First-principles data

formula, symmetry, case, functional, ΔE_f [eV per atom], lab value
GeAs2Se5, P-421m, no spin, r2SCAN+rVV10, -0.12, -
Y2Zr2O7, P1, -, r2SCAN, -3.80, Y2Zr2O7 (Fm-3m): formation enthalpy = -985.18 kcal/mol (298 K)